## corundum (Al2O3), Mg_Al-Si_Al associate, q = -1, S = 1/2, approximately C1 symmetry
r2SCAN on HSE06 geometries results
remark: this charge is never the stable one
total spin-up minus spin-down population of the Al atoms: 0.03 electrons
total spin-up minus spin-down population of the Mg atoms: 0.00 electrons
total spin-up minus spin-down population of the O atoms: 0.44 electrons
total spin-up minus spin-down population of the Si atoms: 0.52 electrons